r2SCAN predicts that ScGe2 (Cmcm) (spin-orbit: if heavy) has an ω_log (r2SCAN, with any SOC correction) of 16.7 meV, an intrinsic London penetration depth from r²SCAN, with any correction for spin-orbit coupling of 43 nm, a r2SCAN superconducting coherence length in the clean limit, including any spin-orbit correction of 565 nm, a r2SCAN Fermi-surface spread of the superconducting gap Δk, including any spin-orbit correction of 43 % and a r2SCAN λ⟨ω²⟩ with spin-orbit correction where applied of 187 meV².
r2SCAN predicts that Ti7N6 (R-3, no. 148) (spin-orbit: if heavy) has an ω_log (r2SCAN, with any SOC correction) of 39.2 meV, an intrinsic London penetration depth from r²SCAN, with any correction for spin-orbit coupling of 67 nm, a r2SCAN superconducting coherence length in the clean limit, including any spin-orbit correction of 477 nm and a r2SCAN λ⟨ω²⟩ with spin-orbit correction where applied of 889 meV².
r2SCAN predicts that TiAl5 (P2/m, no. 10) (spin-orbit: if heavy) has an ω_log (r2SCAN, with any SOC correction) of 23.1 meV, an intrinsic London penetration depth from r²SCAN, with any correction for spin-orbit coupling of 49 nm, a r2SCAN superconducting coherence length in the clean limit, including any spin-orbit correction of 2846 nm and a r2SCAN λ⟨ω²⟩ with spin-orbit correction where applied of 294 meV².
r2SCAN predicts that YZr2N3 (P4/nmm, no. 129) (spin-orbit: if heavy) has an ω_log (r2SCAN, with any SOC correction) of 26.4 meV, a defect-free London length λL of 44 nm, a r2SCAN superconducting coherence length in the clean limit, including any spin-orbit correction of 51 nm, a r2SCAN Fermi-surface spread of the superconducting gap Δk, including any spin-orbit correction of 74 % and a r2SCAN λ⟨ω²⟩ with spin-orbit correction where applied of 1023 meV².
r2SCAN predicts that In3Se4 (Fd-3m, no. 227) (spin-orbit: if heavy) has an ω_log (r2SCAN, with any SOC correction) of 8.3 meV, an intrinsic London penetration depth from r²SCAN, with any correction for spin-orbit coupling of 80 nm, a r2SCAN superconducting coherence length in the clean limit, including any spin-orbit correction of 84 nm, a r2SCAN Fermi-surface spread of the superconducting gap Δk, including any spin-orbit correction of 20 % and a r2SCAN λ⟨ω²⟩ with spin-orbit correction where applied of 134 meV².
r2SCAN gives CoNiGe4 (P4/mmm, no. 123) (spin-orbit: if heavy) an ω_log (r2SCAN, with any SOC correction) of 16.8 meV and a r2SCAN λ⟨ω²⟩ with spin-orbit correction where applied of 129 meV².
r2SCAN predicts that Sc5S4Cl2 (P-3m1, no. 164) (spin-orbit: if heavy) has an ω_log (r2SCAN, with any SOC correction) of 15.1 meV, an intrinsic London penetration depth from r²SCAN, with any correction for spin-orbit coupling of 66 nm, a r2SCAN superconducting coherence length in the clean limit, including any spin-orbit correction of 37 nm, a r2SCAN Fermi-surface spread of the superconducting gap Δk, including any spin-orbit correction of 59 % and a r2SCAN λ⟨ω²⟩ with spin-orbit correction where applied of 330 meV².
r2SCAN gives ordered ScSe0.75S0.25 (R-3m, no. 166) (spin-orbit: if heavy) an ω_log (r2SCAN, with any SOC correction) of 15.3 meV, an intrinsic London penetration depth from r²SCAN, with any correction for spin-orbit coupling of 67 nm, a r2SCAN superconducting coherence length in the clean limit, including any spin-orbit correction of 133 nm, a r2SCAN Fermi-surface spread of the superconducting gap Δk, including any spin-orbit correction of 59 % and a r2SCAN λ⟨ω²⟩ with spin-orbit correction where applied of 203 meV².
r2SCAN predicts that C14 Laves phase ScTc2 (spin-orbit: if heavy) has an ω_log (r2SCAN, with any SOC correction) of 12.1 meV, a defect-free London length λL of 73 nm, a r2SCAN superconducting coherence length in the clean limit, including any spin-orbit correction of 7 nm, a r2SCAN Fermi-surface spread of the superconducting gap Δk, including any spin-orbit correction of 48 % and a r2SCAN λ⟨ω²⟩ with spin-orbit correction where applied of 434 meV².
r2SCAN gives InMoSe2 (P6_3/mmc, no. 194) (spin-orbit: if heavy) an ω_log (r2SCAN, with any SOC correction) of 7.3 meV, an intrinsic London penetration depth from r²SCAN, with any correction for spin-orbit coupling of 58 nm, a r2SCAN superconducting coherence length in the clean limit, including any spin-orbit correction of 56 nm, a r2SCAN Fermi-surface spread of the superconducting gap Δk, including any spin-orbit correction of 47 %, a r2SCAN λ⟨ω²⟩ with spin-orbit correction where applied of 141 meV² and a thermodynamic critical field μ₀H_c(T = 0 K) of 75 mT.
r2SCAN predicts that Pd6PH3 (P4mm, no. 99) (spin-orbit: if heavy) has an ω_log (r2SCAN, with any SOC correction) of 24.6 meV, an intrinsic London penetration depth from r²SCAN, with any correction for spin-orbit coupling of 58 nm, a r2SCAN superconducting coherence length in the clean limit, including any spin-orbit correction of 87 nm, a r2SCAN Fermi-surface spread of the superconducting gap Δk, including any spin-orbit correction of 117 % and a r2SCAN λ⟨ω²⟩ with spin-orbit correction where applied of 1008 meV².
r2SCAN predicts that PdBe2 (Fd-3m, no. 227) (spin-orbit: if heavy) has an ω_log (r2SCAN, with any SOC correction) of 23.8 meV, an intrinsic London penetration depth from r²SCAN, with any correction for spin-orbit coupling of 35 nm, a r2SCAN superconducting coherence length in the clean limit, including any spin-orbit correction of 120 nm, a r2SCAN Fermi-surface spread of the superconducting gap Δk, including any spin-orbit correction of 32 % and a r2SCAN λ⟨ω²⟩ with spin-orbit correction where applied of 1050 meV².
r2SCAN gives Pd2B (Pnnm, no. 58) (spin-orbit: if heavy) an ω_log (r2SCAN, with any SOC correction) of 13.8 meV and a r2SCAN λ⟨ω²⟩ with spin-orbit correction where applied of 248 meV².
r2SCAN gives Pd12P2H5 (P4mm, no. 99) (spin-orbit: if heavy) an ω_log (r2SCAN, with any SOC correction) of 16.4 meV, an intrinsic London penetration depth from r²SCAN, with any correction for spin-orbit coupling of 60 nm, a r2SCAN superconducting coherence length in the clean limit, including any spin-orbit correction of 27 nm, a r2SCAN Fermi-surface spread of the superconducting gap Δk, including any spin-orbit correction of 122 % and a r2SCAN λ⟨ω²⟩ with spin-orbit correction where applied of 850 meV².
r2SCAN gives TiAl9 (Cmmm, no. 65) (spin-orbit: if heavy) an ω_log (r2SCAN, with any SOC correction) of 27.1 meV, an intrinsic London penetration depth from r²SCAN, with any correction for spin-orbit coupling of 38 nm, a r2SCAN superconducting coherence length in the clean limit, including any spin-orbit correction of 7284 nm and a r2SCAN λ⟨ω²⟩ with spin-orbit correction where applied of 322 meV².
r2SCAN predicts that Pd3B2 (R-3c, no. 167) (spin-orbit: if heavy) has an ω_log (r2SCAN, with any SOC correction) of 16.6 meV and a r2SCAN λ⟨ω²⟩ with spin-orbit correction where applied of 261 meV².
r2SCAN predicts that Cs2Ag3 (P-3m1) (spin-orbit: if heavy) has an ω_log (r2SCAN, with any SOC correction) of 3.7 meV, an intrinsic London penetration depth from r²SCAN, with any correction for spin-orbit coupling of 61 nm, a r2SCAN superconducting coherence length in the clean limit, including any spin-orbit correction of 1683 nm and a r2SCAN λ⟨ω²⟩ with spin-orbit correction where applied of 15 meV².